Crystal; System; Theory; Remark; Result
indium zinc oxide (amorphous, 1 In per 1 Zn); "In atom (neighbours O at 2.15, 2.20, 2.20, 2.25, 2.25 and 2.26 Å; nearest metal Zn at 2.99 Å; 5.7 Å from the defect) at an O vacancy holding one H (charge 0; as H on metal; the missing O was bonded to 2 In and 1 Zn; nearest metals Zn at 1.9 Å, In at 2.1 Å, In at 2.9 Å, In at 3.2 Å and In at 3.4 Å)"; LAK on r2SCAN geometries; "not checked against measurements; a learned potential made the glass; it may ionize in a larger cell; the isotropic part lacks core polarization; this form is never the stable one in HSE06"; "¹¹⁵In isotropic hyperfine coupling constant 51.5 MHz; ¹¹⁵In A-tensor principal value (smallest by absolute value) 51.0 MHz; ¹¹⁵In A-tensor principal value (middle by absolute value) 51.2 MHz; largest-magnitude eigenvalue of the In-115 hyperfine matrix 52.4 MHz"
a-InGaZnO (In:Ga:Zn = 3:1:1); "In atom (neighbours O at 2.08, 2.13, 2.19 and 2.20 Å; nearest metal Ga at 3.05 Å; 1.87 Å from the defect) with the most spin in its sphere at an O vacancy holding one H (charge 0; as H on metal; the missing O was bonded to 2 In and 1 Zn; nearest metals In at 1.9 Å, Zn at 2.0 Å, In at 2.5 Å, Ga at 3.3 Å and In at 3.5 Å)"; r²SCAN; "not checked against measurements; a learned potential made the glass; it may ionize in a larger cell; this method's Ga and In couplings were 30 to 70% too small in two measured radicals; the isotropic part lacks core polarization; this form is never the stable one in HSE06"; "¹¹⁵In isotropic hyperfine coupling constant 3628 MHz; ¹¹⁵In A-tensor principal value (smallest by absolute value) 3532 MHz; ¹¹⁵In A-tensor principal value (middle by absolute value) 3533 MHz; largest-magnitude eigenvalue of the In-115 hyperfine matrix 3819 MHz"
indium zinc oxide (amorphous, 1 In per 5 Zn); "In atom (neighbours O at 2.13, 2.13, 2.15, 2.19 and 2.20 Å; nearest metal Zn at 2.96 Å; 5.37 Å from the defect) at an O vacancy with one H 2.0 Å away (charge 0; as H on metal; the missing O was bonded to 4 Zn; the metals nearest to the vacant site are Zn at 1.9 Å, Zn at 1.9 Å, Zn at 2.3 Å, Zn at 2.4 Å and Zn at 3.4 Å)"; r²SCAN; "not checked against measurements; a learned potential made the glass; it may ionize in a larger cell; this method's Ga and In couplings were 30 to 70% too small in two measured radicals; the isotropic part lacks core polarization; this form is never the stable one in HSE06"; "¹¹⁵In isotropic hyperfine coupling constant 65.9 MHz; ¹¹⁵In A-tensor principal value (smallest by absolute value) 65.0 MHz; ¹¹⁵In A-tensor principal value (middle by absolute value) 65.1 MHz; largest-magnitude eigenvalue of the In-115 hyperfine matrix 67.8 MHz"
amorphous In-Ga oxide (In:Ga = 1:1); "In atom (neighbours O at 2.05, 2.06 and 2.08 Å; nearest metal In at 3.19 Å; 1.56 Å from the defect) with the most spin in its sphere at an O vacancy with one H 3.4 Å away (charge 0; as H on metal; the missing O was bonded to 3 In and 1 Ga; the metals nearest to the vacant site are In at 1.6 Å, Ga at 2.2 Å, In at 2.3 Å, In at 3.3 Å and Ga at 3.6 Å)"; r²SCAN; "not checked against measurements; a learned potential made the glass; this method's Ga and In couplings were 30 to 70% too small in two measured radicals; the isotropic part lacks core polarization; this form is never the stable one in HSE06"; "¹¹⁵In isotropic hyperfine coupling constant 3321 MHz; ¹¹⁵In A-tensor principal value (smallest by absolute value) 3220 MHz; ¹¹⁵In A-tensor principal value (middle by absolute value) 3224 MHz; largest-magnitude eigenvalue of the In-115 hyperfine matrix 3519 MHz"
a-InGaZnO4 obtained at a quenching rate of 270 K ps⁻¹; "In atom (neighbours O at 2.14, 2.16, 2.25 and 2.27 Å; nearest metal Ga at 3.06 Å; 2.02 Å from the defect) with the most spin in its sphere at an O vacancy with one H 3.7 Å away (charge 0; as H on metal; the missing O was bonded to 2 In and 1 Ga; the metals nearest to the vacant site are In at 2.0 Å, Zn at 2.2 Å, Zn at 2.6 Å, Zn at 2.7 Å and Ga at 2.9 Å)"; LAK on r2SCAN geometries; "not checked against measurements; a learned potential made the glass; it may ionize in a larger cell; the isotropic part lacks core polarization"; "¹¹⁵In isotropic hyperfine coupling constant 6178 MHz; ¹¹⁵In A-tensor principal value (smallest by absolute value) 6102 MHz; ¹¹⁵In A-tensor principal value (middle by absolute value) 6108 MHz; largest-magnitude eigenvalue of the In-115 hyperfine matrix 6324 MHz"
indium gallium oxide (amorphous, 1 In per 2 Ga); "In atom (neighbours O at 2.14, 2.14, 2.15, 2.21 and 2.29 Å; nearest metal Ga at 3.20 Å; 3.0 Å from the defect) at an O vacancy holding one H (charge 0; as H on metal; the missing O was bonded to 1 In and 2 Ga; nearest metals Ga at 1.7 Å, In at 2.1 Å, Ga at 2.4 Å, In at 3.0 Å and Ga at 3.6 Å)"; LAK on r2SCAN geometries; "not checked against measurements; a learned potential made the glass; it may ionize in a larger cell; the isotropic part lacks core polarization; this form is never the stable one in HSE06"; "¹¹⁵In isotropic hyperfine coupling constant 586 MHz; ¹¹⁵In A-tensor principal value (smallest by absolute value) 565 MHz; ¹¹⁵In A-tensor principal value (middle by absolute value) 569 MHz; largest-magnitude eigenvalue of the In-115 hyperfine matrix 624 MHz"
indium gallium oxide (amorphous, 3 In per 1 Ga); "In atom (neighbours O at 2.11, 2.14, 2.16 and 2.21 Å; nearest metal In at 2.90 Å; 2.14 Å from the defect) with the most spin in its sphere at an O vacancy with one H 3.4 Å away (charge 0; as H on metal; the missing O was bonded to 2 In and 1 Ga; the metals nearest to the vacant site are In at 2.0 Å, In at 2.1 Å, In at 3.4 Å, In at 3.5 Å and In at 3.7 Å)"; r²SCAN; "not checked against measurements; a learned potential made the glass; this method's Ga and In couplings were 30 to 70% too small in two measured radicals; the isotropic part lacks core polarization; this form is never the stable one in HSE06"; "¹¹⁵In isotropic hyperfine coupling constant 2528 MHz; ¹¹⁵In A-tensor principal value (smallest by absolute value) 2459 MHz; ¹¹⁵In A-tensor principal value (middle by absolute value) 2463 MHz; largest-magnitude eigenvalue of the In-115 hyperfine matrix 2663 MHz"
amorphous In-Ga-Zn oxide (In:Ga:Zn = 2:1:1); "In atom (neighbours O at 2.12, 2.15, 2.16, 2.17, 2.32 and 2.43 Å; nearest metal Ga at 3.02 Å; 4.3 Å from the defect) at an O vacancy holding one H (charge 0; as H on metal; the missing O was bonded to 3 In and 1 Zn; nearest metals In at 2.0 Å, In at 2.1 Å, In at 2.4 Å, Zn at 2.5 Å and Zn at 3.5 Å)"; HSE06 on r2SCAN geometries; "not checked against measurements; a learned potential made the glass; it may ionize in a larger cell; this method's Ga and In couplings were 30 to 70% too small in two measured radicals; the isotropic part lacks core polarization; this form is never the stable one in HSE06"; "¹¹⁵In isotropic hyperfine coupling constant 130 MHz; ¹¹⁵In A-tensor principal value (smallest by absolute value) 127 MHz; ¹¹⁵In A-tensor principal value (middle by absolute value) 129 MHz; largest-magnitude eigenvalue of the In-115 hyperfine matrix 134 MHz"
a-InGaZnO (In:Ga:Zn = 5:1:6); "In atom (neighbours O at 2.09, 2.15, 2.21, 2.22, 2.24 and 2.63 Å; nearest metal Zn at 3.13 Å; 5.18 Å from the defect) at an O vacancy holding one H (charge 0; as H on metal; the missing O was bonded to 1 In, 1 Ga and 2 Zn; nearest metals Ga at 1.6 Å, In at 2.0 Å, Zn at 2.6 Å, Zn at 2.7 Å and Zn at 2.7 Å)"; LAK on r2SCAN geometries; "not checked against measurements; a learned potential made the glass; it may ionize in a larger cell; the isotropic part lacks core polarization; this form is never the stable one in HSE06"; "¹¹⁵In isotropic hyperfine coupling constant 131 MHz; ¹¹⁵In A-tensor principal value (smallest by absolute value) 127 MHz; ¹¹⁵In A-tensor principal value (middle by absolute value) 128 MHz; largest-magnitude eigenvalue of the In-115 hyperfine matrix 137 MHz"
amorphous In-Zn oxide (In:Zn = 5:1); "In atom (neighbours O at 2.13, 2.18, 2.18, 2.18, 2.19 and 2.29 Å; nearest metal In at 3.09 Å; 4.64 Å from the defect) at an O vacancy with one H 2.5 Å away (charge 0; as H on metal; the missing O was bonded to 3 In and 1 Zn; the metals nearest to the vacant site are In at 2.0 Å, In at 2.4 Å, In at 2.5 Å, In at 2.5 Å and Zn at 3.7 Å)"; HSE06 on r2SCAN geometries; "not checked against measurements; a learned potential made the glass; it may ionize in a larger cell; this method's Ga and In couplings were 30 to 70% too small in two measured radicals; the isotropic part lacks core polarization; this form is never the stable one in HSE06"; "¹¹⁵In isotropic hyperfine coupling constant 67.3 MHz; ¹¹⁵In A-tensor principal value (smallest by absolute value) 65.8 MHz; ¹¹⁵In A-tensor principal value (middle by absolute value) 66.5 MHz; largest-magnitude eigenvalue of the In-115 hyperfine matrix 69.5 MHz"
amorphous In-Ga-Zn oxide (In:Ga:Zn = 3:2:1); "In atom (neighbours O at 2.03, 2.07, 2.14, 2.14 and 2.31 Å; nearest metal In at 3.02 Å; 2.53 Å from the defect) at an O vacancy with one H 3.1 Å away (charge 0; as H on metal; the missing O was bonded to 2 In and 2 Ga; the metals nearest to the vacant site are Zn at 2.2 Å, In at 2.2 Å, In at 2.3 Å, In at 2.5 Å and Ga at 3.6 Å)"; r²SCAN; "not checked against measurements; a learned potential made the glass; it may ionize in a larger cell; this method's Ga and In couplings were 30 to 70% too small in two measured radicals; the isotropic part lacks core polarization; this form is never the stable one in HSE06"; "¹¹⁵In isotropic hyperfine coupling constant 246 MHz; ¹¹⁵In A-tensor principal value (smallest by absolute value) 244 MHz; ¹¹⁵In A-tensor principal value (middle by absolute value) 244 MHz; largest-magnitude eigenvalue of the In-115 hyperfine matrix 250 MHz"
a-InGaZnO (In:Ga:Zn = 1:1:4); "In atom (neighbours O at 2.13, 2.22, 2.22 and 2.25 Å; H at 1.95 Å; nearest metal Zn at 3.15 Å; 1.95 Å from the defect) at an O vacancy with one H 3.6 Å away (charge 0; as H on metal; the missing O was bonded to 2 In and 2 Zn; the metals nearest to the vacant site are In at 1.9 Å, In at 2.2 Å, Zn at 2.3 Å, Zn at 2.5 Å and In at 3.5 Å)"; LAK on r2SCAN geometries; "not checked against measurements; a learned potential made the glass; it may ionize in a larger cell; the isotropic part lacks core polarization; this form is never the stable one in HSE06"; "¹¹⁵In isotropic hyperfine coupling constant 945 MHz; ¹¹⁵In A-tensor principal value (smallest by absolute value) 890 MHz; ¹¹⁵In A-tensor principal value (middle by absolute value) 891 MHz; largest-magnitude eigenvalue of the In-115 hyperfine matrix 1054 MHz"
amorphous In-Ga oxide (In:Ga = 1:5); "metal with the most spin at an O vacancy holding one H (charge 0; with one electron trapped on metals)"; r²SCAN; "not checked against measurements; a learned potential made the glass; this method's Ga and In couplings were 30 to 70% too small in two measured radicals; the isotropic part lacks core polarization; such forms are almost never the stable ones; some sites may ionize in a larger cell; some sites aren't minima in HSE06; some sites have a separate and much higher structure than the next lower charge's"; "isotropic hyperfine coupling constant of ¹¹⁵In, mean over 8 sites where the atom is In 4269 MHz; A_iso(¹¹⁵In) (min. of 8 sites where that metal is In) 2754 MHz; maximum ¹¹⁵In a_iso across the 8 sites where that metal is indium 6465 MHz; scatter (1σ) of the isotropic ¹¹⁵In hyperfine coupling over 8 sites where that is In 1316 MHz"